{"formula": "low-density amorphous structure of InGaZnO4 at 5.24 grams per cubic centimetre", "case": "Ga atom (bonded to 4 O at 1.80 to 1.92 Å), quenched structure 6, no defects", "xc": "HSE06 on r²SCAN geometries", "remark": "such values missed their lab check; a learned potential made the glass", "⁷¹Ga NMR quadrupolar coupling parameter C_Q [MHz]": 28.0}